Simulation summary

compound	symmetry	case	functional	remark	result
B2 CaHg	-	Ga dopant on a Hg site, 1 in 16	DFT (r2SCAN)	-	near-Fermi-level density of states (DOS, window half-width ≈ 0.4 eV) 0.562 states/eV per atom
Co4HfZrSi4	P4/mmm	Al substituting for Co, 12.5% Al	DFT-PBE	-	near-Fermi-level density of states (DOS, window half-width ≈ 0.4 eV) 0.551 states/eV per atom
orthorhombic PtSi (010)	-	5.5 Å film	DFT-PBE	-	near-Fermi-level density of states (DOS, window half-width ≈ 0.4 eV) 0.434 states/eV per atom
CuAl3	C2/m	Si dopant on an Al site (next to 8 Al and 4 Cu), 1 in 27	RPBE	-	near-Fermi-level density of states (DOS, window half-width ≈ 0.4 eV) 0.335 states/eV per atom
Mg3CuO4	Pm-3m	Au dopant on a Cu site, 1 in 4	vdW-DF-C09	-	near-Fermi-level density of states (DOS, window half-width ≈ 0.4 eV) 0.144 states/eV per atom
Ti5NbN6	C2/m	-	rev-vdW-DF2	-	near-Fermi-level density of states (DOS, window half-width ≈ 0.4 eV) 0.411 states/eV per atom
AlWRu	P3m1	-	DFT-PBEsol	-	near-Fermi-level density of states (DOS, window half-width ≈ 0.4 eV) 0.691 states/eV per atom
ScInGa2Se6	P-3m1	-	DFT-PBEsol	-	near-Fermi-level density of states (DOS, window half-width ≈ 0.4 eV) 0.322 states/eV per atom
Ti3AlC2 MAX phase	-	vanadium dopant on a Ti site (3-fold site), 1 in 24	r²SCAN+rVV10	-	near-Fermi-level density of states (DOS, window half-width ≈ 0.4 eV) 0.297 states/eV per atom
Si2CGe	P3m1	neutral vacancy on the Si sublattice (site 1 of 4), 32-atom cell	DFT-PBEsol	-	near-Fermi-level density of states (DOS, window half-width ≈ 0.4 eV) 0.195 states/eV per atom
GaBSb2	P3m1	Pb dopant on a Ga site, 11.1% Pb	DFT-PBEsol	-	near-Fermi-level density of states (DOS, window half-width ≈ 0.4 eV) 0.202 states/eV per atom
MoAl5	R-3c	-	DFT (r2SCAN)	-	near-Fermi-level density of states (DOS, window half-width ≈ 0.4 eV) 0.228 states/eV per atom
Nb4AlC3	P6_3/mmc	Hf dopant on a Nb site (3-fold site), 12.5% Hf	DFT-PBEsol	-	near-Fermi-level density of states (DOS, window half-width ≈ 0.4 eV) 0.247 states/eV per atom
Si3C2Ge	P3m1	Sb substituting for Ge, 1 in 4	DFT-PBE	-	near-Fermi-level density of states (DOS, window half-width ≈ 0.4 eV) 0.210 states/eV per atom
R8 Ge	R-3	Ga at a substitutional site (site 2 of 2), 1 in 32	GFN1-xTB (tight binding)	-	near-Fermi-level density of states (DOS, window half-width ≈ 0.4 eV) 0.167 states/eV per atom
FeAl2B6	C2/m	-	optB88-vdW	-	near-Fermi-level density of states (DOS, window half-width ≈ 0.4 eV) 0.261 states/eV per atom; spin polarization ratio near the Fermi energy -16.70 %; largest local spin magnetic moment μ_spin 1.861 Bohr magnetons
TiMoP2	Imm2	-	DFT (r2SCAN)	-	near-Fermi-level density of states (DOS, window half-width ≈ 0.4 eV) 0.280 states/eV per atom
rhombohedral Sb	R-3m	-	vdW-DF	-	near-Fermi-level density of states (DOS, window half-width ≈ 0.4 eV) 0.221 states/eV per atom
TiIrO4	Pmmm	P substituting for O (next to 1 Ir and 2 Ti), 1 in 16	DFT (r2SCAN)	-	near-Fermi-level density of states (DOS, window half-width ≈ 0.4 eV) 0.290 states/eV per atom
Co3V2Si4	P-3m1	neutral Co vacancy (next to 8 Si), 36-atom cell	DFT (r2SCAN)	-	near-Fermi-level density of states (DOS, window half-width ≈ 0.4 eV) 0.468 states/eV per atom
MoN	P6_3/mmc	W dopant on a Mo site (site 1 of 2), 25% W	WC	-	near-Fermi-level density of states (DOS, window half-width ≈ 0.4 eV) 0.391 states/eV per atom
θ-TaN	P-6m2	neutral interstitial H atom, 36-atom cell	MS2	-	near-Fermi-level density of states (DOS, window half-width ≈ 0.4 eV) 0.081 states/eV per atom
ordered Sn0.125Si0.875	Pm	-	GFN1-xTB (tight binding)	-	near-Fermi-level density of states (DOS, window half-width ≈ 0.4 eV) 0.090 states/eV per atom
MoRu3Cu2	P-6m2	Au dopant on a Ru site (next to 3 Cu, 3 Mo and 6 Ru), 8.33% Au	DFT-PBEsol	-	near-Fermi-level density of states (DOS, window half-width ≈ 0.4 eV) 0.988 states/eV per atom
NiTi2	Fm-3m	Ag dopant on a Ni site, 1 in 8	DFT-PBEsol	-	near-Fermi-level density of states (DOS, window half-width ≈ 0.4 eV) 1.620 states/eV per atom; spin polarization ratio near the Fermi energy 1.34 %; largest local spin magnetic moment μ_spin 0.076 Bohr magnetons
TaWS2Se2	P-6m2	P substituting for Se, 1 in 8	r²SCAN+D3(BJ)	doubtful: the cells may differ in a second way, such as a distortion that only some of them made, so their differences needn't come from the stated change	near-Fermi-level density of states (DOS, window half-width ≈ 0.4 eV) 0.420 states/eV per atom
CoNi2Si6	C2/m	-	r²SCAN+rVV10	-	near-Fermi-level density of states (DOS, window half-width ≈ 0.4 eV) 0.155 states/eV per atom
CaPd2Ge2	I4/mmm	-	DFT-PBE	-	near-Fermi-level density of states (DOS, window half-width ≈ 0.4 eV) 0.517 states/eV per atom
CoNiSi4	Pmmn	neutral Si on the Ni site, 24-atom cell	DFT-PBEsol	-	near-Fermi-level density of states (DOS, window half-width ≈ 0.4 eV) 0.285 states/eV per atom
AuNiO2	P-4m2	Cl dopant on an O site (next to 4 Ni), 25% Cl	BLYP	-	near-Fermi-level density of states (DOS, window half-width ≈ 0.4 eV) 0.588 states/eV per atom; spin polarization ratio near the Fermi energy -6.69 %; total magnetic moment per cell 2.057 Bohr magnetons; largest local spin magnetic moment μ_spin 0.848 Bohr magnetons
lautite (CuAsS)	Pnma	-	DFT (r2SCAN)	-	near-Fermi-level density of states (DOS, window half-width ≈ 0.4 eV) 0.077 states/eV per atom
WMoTe4	-	sheet	DFT-PBE	-	near-Fermi-level density of states (DOS, window half-width ≈ 0.4 eV) 0.255 states/eV per atom